DFT results

r2SCAN with a full core hole predicts that an O atom (neighbours Zn at 1.93 Å (which has 5 O), Zn at 1.96 Å (4 O), Zn at 2.13 Å (4 O), In at 2.36 Å (6 O)) in amorphous form of InGaZnO$_4$ (quenched structure 8, no defects, broadening of 1 eV, energy axis shifted so the ZnO peak matches experiment) (remark: not checked against measurements; a learned potential made the glass) has a maximum cross-section σ$_{max}$ of the 1st of 2 O K-edge absorption peaks of 1.21 Mb and an O K-edge absorption cross section at the 2nd of 2 peaks of 0.66 Mb.